{"formula": "MnFe4Al3", "sg": "P4/mmm", "case": "uniaxial strain ε = -2% along [001]", "xc": "PBEsol+DMFT", "theoretical band gap E_g [eV]": 0.00}